Q: What does RPBE molecular dynamics give for one impact of a neutral 25 eV Ne atom on initially bare Si(100), with buckled dimers (p(2×2)), after adding 13.5 F per nm² (incident along the normal, aimed at a point 0.1 Å from the highest Si atom, on a line that passes 1.30 Å from F 0.8 Å above the top and 1.50 Å from F 0.6 Å above the top, slab at 0 K) (remark: not checked against measurements; one trajectory, not a mean)?
A: The maximum depth d<sub>max</sub> of Ne below the topmost host atom (negative above it) is -1.08 angstrom and the E<sub>recoil</sub>,max (slab atoms) is 7.88 eV.